Calculated properties

## Nd0.6Sc0.4O1.5–4H-SiC interface
dielectric-dependent PBE0 results
remark: a learned potential made the glass; 4f levels left out
calculated energy gap of the insulator: 5.31 eV

## Ta0.6Zr0.4O2.3–4H-SiC interface
dielectric-dependent PBE0 results
remark: a learned potential made the glass
calculated energy gap of the insulator: 5.49 eV

## La0.7Al0.3O1.5–gallium nitride interface
dielectric-dependent PBE0 results
remark: a learned potential made the glass
calculated energy gap of the insulator: 5.51 eV

## Al0.9B0.1O0.91N0.39–gallium nitride interface
dielectric-dependent PBE0 results
remark: a learned potential made the glass
calculated energy gap of the insulator: 5.82 eV